Calculated properties

With DD-RSH-CAM, as a correction to r2SCAN+rVV10, we obtain for the ordered Cs<sub>1.5</sub>K<sub>1.5</sub>Ba<sub>2</sub>TaO<sub>6</sub> (001) surface in No. 12 a DD-RSH-CAM ionization potential of 3.15 eV and a depth of the DD-RSH-CAM conduction band minimum below the vacuum level of -2.29 eV.

Calculations on the (2-1-16) surface of TlGaF6 in R-3 with DD-RSH-CAM, as a correction to r2SCAN+rVV10 (remark: about 0.7 eV more on a face of like energy) yield a DD-RSH-CAM ionization potential of 13.61 eV and a depth of the DD-RSH-CAM conduction band minimum below the vacuum level of 5.29 eV.